Simulation summary

Q: What does r2SCAN give for Ba4SnGe (barium tin germanide) [C2/c]?
A: The Bader partial charge averaged over Ba sites is 1.02 e, the Bader partial charge averaged over Sn sites is -2.25 e and the Bader partial charge averaged over Ge sites is -1.84 e.

Q: What does r2SCAN+rVV10 give for I3Cl [Cmc2_1]?
A: The E above hull is 81 meV/atom, the atomization energy per atom is 1.47 eV atom⁻¹, the density ρ is 3.70 g cm⁻³ and the heat of formation with spin-orbit effects included is -0.062 eV atom⁻¹.